| Formula | Case | Theory | Remark | Calculated band gap (counting any defect levels) [eV] |
|---|---|---|---|---|
| wurtzite AlN with Zn on 16.7% of the cation sites and Si on 16.7% of the cation sites | (0001) film at +3% biaxial strain, one quasi-random Al32Zn8Si8N48 cell | HSE06 on r²SCAN+rVV10 geometries | this method missed its lab check | 3.79 |